Compound & Symmetry & Case & Theory & Remark & Result \\
\hline
ZnBaAs$_2$ & I4/mmm & - & r2SCAN+rVV10 & - & density of states at the Fermi level 0.13 per eV per atom \\
Ca2In3Sn4 & C2/m & 119Sn Mössbauer spectrum & r2SCAN meta-GGA & - & mean IS (vs. CaSnO$_3$ or SnO$_2$) 2.43 mm/s \\
Mg$_3$Si$_2$ & C2/c & - & r2SCAN meta-GGA & metallic, and in good metals electrons carry most of the heat & Pugh's ratio B/G 3.50; longitudinal sound velocity 5.74 km/s; shear sound velocity 2.61 km/s; average elastic wave velocity v$_m$ 2.94 km/s; Θ$_D$ 328 K; glass limit of κ$_{lat}$ 0.85 W/(m·K) \\
Ru$_3$ThB$_2$ & P6/mmm & - & r2SCAN meta-GGA & - & plasma frequency 4.32 eV; rms Fermi velocity ⟨v_F²⟩^(1/2) 3.80 ×10⁵ m/s; product of resistivity and mean free path 11.8 ×10⁻¹⁶ Ω m²; lowest plasma frequency ω$_p$ 3.67 eV; ω$_p$,max 5.39 eV; electrical resistivity times electron mean free path (ρ·λ) for transport along the best axis 8.19 ×10⁻¹⁶ Ω m² \\